Computed values

Nb2O2(Se2O5)(SeO3)2 [Pc], (010) surface / r2SCAN+rVV10 / surface energy σ 0.8 J m-2